First-principles data

[AMSET without the carriers' screening of phonons (r²SCAN's bands fitted to HSE06's, with spin-orbit coupling)] SbS₂ in C2/m: AMSET hole drift mobility at T = 600 K = 14 cm² V⁻¹ s⁻¹, peak thermoelectric power factor (PF) for holes calculated with AMSET at 600 K = 11.2 μW/(cm K²), thermoelectric power from AMSET for 10¹⁹ holes/cm³ at 600 K = 398 μV/K, p-type zT_max at 600 K for an assumed κ_lat = 0.46, hole mobility μh at 600 K along the second-highest-mobility axis (AMSET) = 20 cm² V⁻¹ s⁻¹, polar optical phonon scattering rate of holes in the pure crystal at 600 K = 249.0 per ps
[DFT-HSE06] BaZn₂O₃ in Cmc2₁: theoretical minimum direct energy gap = 3.55 eV
[r²SCAN+rVV10] CsTlO₂ in R3̄m: magnetic moment per atom = 0.00 Bohr magnetons per atom
[DFT-r2SCAN] BaCd₂P₂(0001) surface in P3̄m1: surface formation energy = 0.56 J/m^2
[r²SCAN+rVV10] BaGaBi2 in C2/c: formation enthalpy = -0.59 eV atom⁻¹
[DFT-r2SCAN] BaSrPb₂O₆ in Fm3̄m: volume = 15.5 Å3/atom
[DFT-r2SCAN] Cu₃VTe₃Se in R3m: κL along the highest-κ direction at 300 K (r2SCAN, BTE) = 6.14 W/m-K
[DFT-r2SCAN] HfIrCu in Pnma: bulk modulus B0 = 186 GPa
[DFT-r2SCAN] CuAl2-type FeSn₂(112) surface: work function φ = 4.22 eV
[DFT-r2SCAN] Y₄GeS₃ in Cmmm: modulus of rigidity (G) = 58 GPa, elastic modulus = 142 GPa
[r²SCAN+rVV10] Th₄Ge₃S in I4/mmm: volume = 27.0 Å3/atom
[DFT-r2SCAN] Tb2Mg in I4/mmm: volumetric mass density = 6.46 g/cm³, electronic DOS g(EF) = 0.95 per eV per atom